Calculated properties

ZrPtSe2Te2 [P3m1, trigonal], under uniaxial strain of +1.5% in the [11-20] direction
functional: TASK
D(E) averaged from about 0.2 eV below to about 0.2 eV above EF: 0.111 states/eV per atom

Sr4N2Se [Cmcm, orthorhombic]
functional: PBEsol
theoretical direct gap Eg,dir: 0.685 eV